Computed values

Os₄YLa (space group F-43m), neutral yttrium vacancy, 48-atom cell, from the pure elements / SevenNet-l3i5 (machine-learned potential) / formation energy 1.89 eV
Cr3GaTiSe8 (space group R3m), neutral Ga interstitial, 26-atom cell, from the pure elements / r2SCAN+rVV10 (remark: doubtful: it includes the strain energy of another functional's geometry) / formation energy 1.01 eV
Ti7Bi (space group I4/mmm), neutral Ti vacancy (next to 4 Bi and 8 Ti), 32-atom cell, Bi-rich / PBEsol / formation energy 0.31 eV
Ni3Cu (space group I4/mmm), neutral B interstitial, 32-atom cell, Ni-rich / MACE-MPA-0 (machine-learned potential) / formation energy -0.50 eV
HgRbCsF₆ (space group P3m1), neutral cesium self-interstitial, 27-atom cell, from the pure elements / r²SCAN / formation energy -2.61 eV
W₂NbTaS₈ (space group P3m1), neutral lithium interstitial, 36-atom cell, from the pure elements / r²SCAN (remark: doubtful: it includes the strain energy of another functional's geometry) / formation energy -1.12 eV
Ti₂HfC₃ (space group I4/mmm), neutral carbon vacancy (next to 4 Hf and 2 Ti), 30-atom cell, from the pure elements / mBEEF (remark: doubtful: it includes the strain energy of another functional's geometry) / formation energy 0.93 eV
Ta₅HfC₆ (space group P4/mmm), neutral tantalum vacancy (site 1 of 3), 48-atom cell, from the pure elements / HSE06 (remark: doubtful: it includes the strain energy of another functional's geometry) / formation energy 4.57 eV
Ga₅BAs₆ (space group Cm), neutral lithium interstitial, 72-atom cell, from the pure elements / PET-OMAD-S (machine-learned potential) / formation energy -0.45 eV
BaNi3Zn2 (space group P6/mmm), neutral Zn vacancy, 36-atom cell, from the pure elements / LDA (remark: doubtful: it includes the strain energy of another functional's geometry) / formation energy 2.04 eV
Zn₂Cd₂S₃Se (space group Amm2), neutral selenium-on-sulfur antisite (site 1 of 2), 32-atom cell, from the pure elements / AM05 (remark: doubtful: it includes the strain energy of another functional's geometry) / formation energy 0.08 eV
Sn3Ge11Si2 (space group P3m1), neutral Sn vacancy (site 2 of 3), 48-atom cell, from the pure elements / r²SCAN (remark: doubtful) / formation energy 2.07 eV